Calculated properties

We ran r²SCAN on the (12̄1) face of WHf₁₅O₃₂ (space group P1) and found that its surface energy γ is 1.6 J/m^2.

When the (100) face of Cu₂YSb₂ (space group P4/nmm) is calculated with r²SCAN (remark: perhaps lowered by a distortion), the surface energy γ is 0.4 J/m^2.